## fcc Ni
PBEsol results
lattice parameter a: 3.461 angstrom
crystallographic density Dx: 9.401 g/cm³
nearest-neighbor distance averaged over all atoms: 2.448 angstrom
minimum atomic pair distance r_min: 2.448 angstrom
experiment: a = 3.524 Å (cubic), density 8.9 g/cm³ (fibre)

## Hf4FeP (P4/mcc, no. 124), substitutional C impurity at the P site, site fraction 1/4
r2SCAN results
lattice parameter a: 6.162 angstrom
unit cell dimension c: 5.567 angstrom
⟨d⟩ from the doped site to its 10 NNs: 2.678 angstrom
volume change per atom: -2.192 %

## ordered In0.75Ga0.25Se, sheet
r2SCAN results
lattice parameter a: 3.963 angstrom
lattice constant b: 6.879 angstrom
nearest-neighbor distance averaged over all atoms: 2.578 angstrom
thickness excluding van der Waals radii: 5.315 angstrom
mean interatomic distance between selenium and its 3 nearest neighbouring atoms: 2.607 angstrom

## LuGaC (P2_1/m, no. 11)
r2SCAN results
remark: doubtful: two programs disagree under PBEsol
lattice parameter a: 3.367 angstrom
unit cell dimension c: 5.726 angstrom
nearest-neighbor distance averaged over all atoms: 2.175 angstrom
mean interatomic distance between gallium and its 2 nearest neighbouring atoms: 2.087 angstrom

## TiAl3-type Pd3In, substitutional Zr impurity at the In site, site fraction 1/8
r2SCAN results
lattice parameter a: 4.102 angstrom
unit cell dimension c: 7.612 angstrom
⟨d⟩ from the doped site to its 12 NNs: 2.812 angstrom
volume change per atom: 0.205 %

## Sr4IrO6 (R-3c, no. 167), substitutional Ag impurity at the Ir site, site fraction 1/4
r2SCAN results
lattice parameter a: 9.809 angstrom
unit cell dimension c: 11.87 angstrom
⟨d⟩ from the doped site to its 6 NNs: 2.252 angstrom
volume change per atom: 1.419 %

## Ni5Cu7 (P3m1, no. 156), substitutional Pd impurity at the Cu site (site 1 of 7), Pd doping level: 14.3%
PBEsol results
lattice parameter a: 2.522 angstrom
unit cell dimension c: 24.56 angstrom
⟨d⟩ from the doped site to its 12 NNs: 2.572 angstrom
volume change per atom: 3.526 %

## Hf2IrGa3 (R-3m, no. 166)
r2SCAN results
lattice parameter a: 5.187 angstrom
unit cell dimension c: 12.65 angstrom
crystallographic density Dx: 12.82 g/cm³
nearest-neighbor distance averaged over all atoms: 2.721 angstrom
mean interatomic distance between hafnium and its 16 nearest neighbouring atoms: 3.071 angstrom

## Ca4Ir (Pm-3m), Au substituting for Ir, 1 in 8
r2SCAN results
lattice parameter a: 5.622 angstrom
⟨d⟩ from the doped site to its 6 NNs: 2.911 angstrom
volume change per atom: 1.481 %

## Ru2IrCuAl2 (P4/mmm, no. 123)
r2SCAN results
lattice parameter a: 2.960 angstrom
unit cell dimension c: 8.993 angstrom
crystallographic density Dx: 10.79 g/cm³
nearest-neighbor distance averaged over all atoms: 2.569 angstrom
minimum atomic pair distance r_min: 2.563 angstrom

## BaMgTe2O7 (Ama2, no. 40), substitutional La impurity at the Ba site, site fraction 1/4
r2SCAN results
lattice parameter a: 5.620 angstrom
lattice constant b: 14.96 angstrom
unit cell dimension c: 7.285 angstrom
⟨d⟩ from the doped site to its 10 NNs: 2.755 angstrom
volume change per atom: -1.841 %

## Nb3MnSe6 (P6322), Sb substituting for Nb (site 2 of 2), 1 in 12
PBEsol results
lattice parameter a: 6.033 angstrom
unit cell dimension c: 12.62 angstrom
⟨d⟩ from the doped site to its 6 NNs: 2.788 angstrom
volume change per atom: 1.703 %

## AgAl3As2Se2 (P-4m2, no. 115)
r2SCAN results
lattice parameter a: 3.991 angstrom
unit cell dimension c: 11.95 angstrom

## Cu2HfS2Se (P-1)
r2SCAN results
lattice parameter a: 3.781 angstrom
lattice constant b: 6.792 angstrom
unit cell dimension c: 9.551 angstrom

## MgHf2In3 (P4/mmm), Hg substituting for In (next to 4 Hf, 4 In and 4 Mg), 16.7% Hg
r2SCAN results
lattice parameter a: 3.125 angstrom
unit cell dimension c: 13.11 angstrom
⟨d⟩ from the doped site to its 12 NNs: 3.099 angstrom
volume change per atom: -1.172 %

## Sr3GeSe4 (Pmn2_1, no. 31)
HSE06 results
lattice parameter a: 12.34 angstrom
lattice constant b: 6.226 angstrom
unit cell dimension c: 6.227 angstrom